Simulation summary

UFe2Si2 in I4/mmm was studied in GGA-PBEsol, where its B_0 equals 196 GPa.

Within GGA-PBEsol, Cs2InCl5 in P4/mmm is found to have a B_0 of 12 GPa.

Cd3Mg2STe4 in Cm was studied in HSE06 hybrid DFT, where its B_0 equals 41 GPa.

CoNi5 in P4/mmm was studied in GGA-PBEsol, where its B_0 equals 234 GPa.